First-principles data

YCI (#12) by rev-vdW-DF2 => net spin moment 0.00 μ_B/atom
C54 TiSi<sub>2</sub> (#70) by DFT (r2SCAN) => logarithmic average phonon frequency ω<sub>log</sub> in r2SCAN 30.9 meV, λ⟨ω²⟩ (r2SCAN) 350 meV²
Nb<sub>7</sub>TaGd<sub>8</sub>O<sub>32</sub> (#5) by DFT (r2SCAN) => mass density 7.09 g/cc, energy above the lowest-energy combination of other phases 1 meV per atom, E<sub>coh</sub> 7.09 eV per atom
Zn<sub>3</sub>Ni<sub>4</sub>Zr<sub>2</sub> (#12) by DFT (r2SCAN) => K<sub>0</sub> 152 GPa
scheelite ZrGeO<sub>4</sub> by derived from HSE06, and from the study of self-trapping (r2SCAN, with the carrier's self-interaction removed), with any spin-orbit correction => calculated band gap (including any spin-orbit correction) minus the self-trapped electron level depth 4.26 eV
CuKTe<sub>2</sub> (#14) by hybrid DFT (HSE06) => calculated bandgap 1.34 eV
CuGeAsTe (#29) by hybrid DFT (HSE06) => calculated bandgap 0.35 eV
Zn2SiSe4 (I-4), (102) surface by r2SCAN+rVV10 => γ<sub>surf</sub> 0.69 J/m^2
Al<sub>4</sub>Ni<sub>15</sub>V (#123) by DFT (r2SCAN) => transport spin polarization (negative if minority spins dominate) 22 %, min. plasma freq. over all directions 1.66 eV, maximum plasma frequency over all directions 2.75 eV, resistivity scaling figure of merit ρ<sub>0</sub> × λ 23.0 10⁻¹⁶ Ω m², ρλ along the best axis 18.0 10⁻¹⁶ Ω m², resistivity–mean free path product along the least favorable axis 50.9 10⁻¹⁶ Ω m²
PdBe<sub>26</sub>Se<sub>27</sub> (#216) by DFT (r2SCAN) => formation energy -0.88 eV per atom
Mo2GaC MAX phase (P63/mmc) by DFT (r2SCAN) => formation energy -0.13 eV per atom
InCdSbTe (#160) by hybrid DFT (HSE06) => calculated bandgap 0.73 eV
ordered Cd<sub>0.5</sub>Zn<sub>0.5</sub>S (#115), (0 0 1) face by DFT (r2SCAN) => γ<sub>surf</sub> 0.66 J/m^2
C40 NbSi<sub>2</sub>, dilute As dopant by DFT (r2SCAN) => As solution enthalpy 0.03 eV, solution enthalpy ΔH<sub>sol</sub> of As at the solid solubility limit 0.66 eV, V(cell with one As solute) − V(pristine cell) 2.1 Å³
Ti<sub>8</sub>BiO<sub>7</sub> (#65) by DFT (r2SCAN) (remark: the magnetic order is undecided) => net spin moment 0.06 μ_B/atom
Zn2TaN3 (Cmc21), neutral N vacancy by r2SCANh => vacancy-induced change in total magnetic moment 1 μ_B
ZnHg<sub>2</sub>S<sub>3</sub> (#36) by DFT (r2SCAN) => formation energy -0.46 eV per atom
CrTa3S6 (P6322) by DFT (r2SCAN) => atomic volume 17.6 Å^3/atom
Cu<sub>2</sub>SrLi<sub>4</sub> (#65), (0 6 1) face by DFT (r2SCAN) => γ<sub>surf</sub> 0.61 J/m^2
Zn<sub>4</sub>Rh<sub>2</sub>Pr (#139) by DFT (r2SCAN) => formation energy -0.43 eV per atom
Sc<sub>3</sub>As<sub>2</sub>S (#71) by DFT (r2SCAN) => crystal elongation from the Wulff construction 1.02, ECS flatness 1.002, average surface energy of the equilibrium crystal shape 0.70 J/m^2, nanoparticle formation energy (size 5 nm) -1.670 eV per atom, Wulff crystal sphericity 0.81
Ir<sub>3</sub>OsLu<sub>2</sub> (#194) by r2SCAN+rVV10 => mass density 18.09 g/cc, energy above the lowest-energy combination of other phases -2 meV per atom, E<sub>coh</sub> 7.53 eV per atom, electronic DOS g(E<sub>F</sub>) 0.81 per eV per atom
Ru<sub>3</sub>ZrC (#221) by DFT (r2SCAN) => formation energy -0.37 eV per atom
W<sub>7</sub>RuS<sub>16</sub> (#8) by HSE06+D3 => calculated bandgap 1.08 eV